α-cristobalite SiO₂(101) surface with 4.9 single silanol groups per nm², band of the O-H stretch of hydrogen-bonded OH bonded to Si (the lower in wavenumber of 2 such; one mode per cell) at the reacting site after the step O-SiMe3* + ZrCp(NMe2)3 → O-Zr(C5H5)(NMe2)2* + SiMe3(NMe2) (earlier: SiMe3(NMe2) binds at O-H and loses NMe2 as HNMe2), lateral cell size 1.6 nm² by rev-vdW-DF2 (remark: the product may have lower forms) → average length of the stretching bonds 1.041 Å